The reaction O-HfCl3* + glycol → O-HfCl2(OCH2CH2OH)* + HCl (co-reactant's ligand exchange; following O-H* + HfCl4 → O-HfCl3* + HCl; the grafted Hf is bonded to one O and one OH of the surface) on α-cristobalite SiO$_{2}$(101) surface with a single-silanol density of 4.9 nm⁻² (1.63 nm² cell) was studied in r²SCAN+rVV10, where its length of the newly formed Hf-O bond in the product equals 1.96 Å. Within r²SCAN+rVV10, the reaction O-H* + Hf(MeCp)2Me(OMe) → O-Hf(MeCp)2Me* + MeOH (Hf(MeCp)2Me(OMe) = methoxo(methyl)bis(methylcyclopentadienyl)hafnium) on Cu$_{2}$O(100) with a bridging OH density of 5.6 nm⁻², as a model of the native oxide on Cu (1.43 nm² cell) is found to have a Hf–O bond length of the newly formed bond in the product of 1.98 Å. Within r²SCAN+rVV10, the reaction O-HfCl3* + H2O → O-HfCl2(OH)* + HCl (co-reactant's ligand exchange; following O-H* + HfCl4 → O-HfCl3* + HCl; the grafted Hf is bonded to two O and one OH of the surface) on monoclinic ZrO$_{2}$(-111) ALD starting surface with 4.5 bridging hydroxyls (OH) per nm² (1.33 nm² cell) is found to have a length of the newly formed Hf-O bond in the product of 1.93 Å.